Calculated properties

| Crystal | Space group | Case | Theory | Result |
|---|---|---|---|---|
| barium strontium cobalt nitride Ba4SrCo2N4 | P21/c, monoclinic | temperature: 300 | r2SCAN | 4ph scattering rate Γ_4ph normalised by the total rate for heat-carrying modes at 300 K (BTE with r2SCAN force constants) 21.4 %; κ-weighted median phonon MFP (r2SCAN, BTE, 300 K) 25.6 nm |
| Mg2Mn2Al4Mo3O16 | P63mc, hexagonal | temperature: 300 | r2SCAN | 4ph scattering rate Γ_4ph normalised by the total rate for heat-carrying modes at 300 K (BTE with r2SCAN force constants) 3.2 %; κ-weighted median phonon MFP (r2SCAN, BTE, 300 K) 82.3 nm |
| GdLu3O6 | R3 | temperature: 300 | r2SCAN | 4ph scattering rate Γ_4ph normalised by the total rate for heat-carrying modes at 300 K (BTE with r2SCAN force constants) 3.0 %; κ-weighted median phonon MFP (r2SCAN, BTE, 300 K) 114.1 nm |
| VS | P63/mmc | temperature: 300 | r2SCAN | 4ph scattering rate Γ_4ph normalised by the total rate for heat-carrying modes at 300 K (BTE with r2SCAN force constants) 5.0 %; κ-weighted median phonon MFP (r2SCAN, BTE, 300 K) 63.3 nm; relative increase in r²SCAN κ_lat at T = 300 K on removing phonon-isotope scattering 0.4 % |
| Gd3LuGe4O14 | R-3m | temperature: 300 | r2SCAN | 4ph scattering rate Γ_4ph normalised by the total rate for heat-carrying modes at 300 K (BTE with r2SCAN force constants) 17.3 %; κ-weighted median phonon MFP (r2SCAN, BTE, 300 K) 12.9 nm |
| Be3SiAs2Te2 | P-4m2, tetragonal | temperature: 300 | r2SCAN | 4ph scattering rate Γ_4ph normalised by the total rate for heat-carrying modes at 300 K (BTE with r2SCAN force constants) 11.5 %; κ-weighted median phonon MFP (r2SCAN, BTE, 300 K) 185.7 nm |
| K5InS4 | Pbca | temperature: 300 | r2SCAN+rVV10 | 4ph scattering rate Γ_4ph normalised by the total rate for heat-carrying modes at 300 K (BTE with r2SCAN force constants) 10.3 %; κ-weighted median phonon MFP (r2SCAN, BTE, 300 K) 9.6 nm |
| YMo(BO3)2 | R-3, rhombohedral | temperature: 300 | r2SCAN | 4ph scattering rate Γ_4ph normalised by the total rate for heat-carrying modes at 300 K (BTE with r2SCAN force constants) 5.2 %; κ-weighted median phonon MFP (r2SCAN, BTE, 300 K) 48.3 nm; r2SCAN lattice thermal conductivity to linear CTE ratio κ_L/α at 300 K 4.04 MW/m |
| In4C6Te5 | P3m1 | temperature: 300 | r2SCAN+rVV10 | 4ph scattering rate Γ_4ph normalised by the total rate for heat-carrying modes at 300 K (BTE with r2SCAN force constants) 3.8 %; κ-weighted median phonon MFP (r2SCAN, BTE, 300 K) 156.2 nm |
| potassium barium silver telluride KBa6Ag3Te14 | P63/mcm, hexagonal | temperature: 300 | r2SCAN+rVV10 | 4ph scattering rate Γ_4ph normalised by the total rate for heat-carrying modes at 300 K (BTE with r2SCAN force constants) 12.4 %; κ-weighted median phonon MFP (r2SCAN, BTE, 300 K) 21.5 nm |
| copper mercury gallium selenide CuHg2GaSe4 | I-42m, tetragonal | temperature: 300 | r2SCAN | 4ph scattering rate Γ_4ph normalised by the total rate for heat-carrying modes at 300 K (BTE with r2SCAN force constants) 32.0 %; κ-weighted median phonon MFP (r2SCAN, BTE, 300 K) 7.1 nm |
| GdSiBO5 | P21/c, monoclinic | temperature: 300 | r2SCAN | 4ph scattering rate Γ_4ph normalised by the total rate for heat-carrying modes at 300 K (BTE with r2SCAN force constants) 2.6 %; κ-weighted median phonon MFP (r2SCAN, BTE, 300 K) 90.8 nm |